First-principles data

According to vdW-DF-cx, Ba4CuZn in P4/mmm, tetragonal has an average DOS within approximately ±0.2 eV of the Fermi level of 1.098 states/eV per atom.

At the MS2 level, YNiAgZn in R3m shows an average DOS within approximately ±0.2 eV of the Fermi level of 0.586 states/eV per atom and a mean carrier speed at the Fermi energy of 5.051 10⁵ m/s.